DFT results

K4SrPu3O12 in Im-3m; DFT (r2SCAN); magnetic moment 0.30 μB/atom
Zr3Al2N in P4_132; DFT (r2SCAN); plasma energy 2.04 eV; Fermi-surface rms average of vF 2.40 ×10⁵ m/s; interconnect figure of merit ρλ 32.2 ×10⁻¹⁶ Ω m²; spin polarization P of the electric current 25 %
InGa6Al in P4/mmm; DFT (r2SCAN); mean atoms-in-molecules (AIM) charge on In 0.22 e; mean atoms-in-molecules (AIM) charge on Ga -0.14 e; mean atoms-in-molecules (AIM) charge on Al 0.65 e
In2BiTe in Cmcm; r²SCAN+rVV10; imaginary part of the interband dielectric function at 3 eV 16; imaginary part of the interband dielectric function at 5 eV 4.9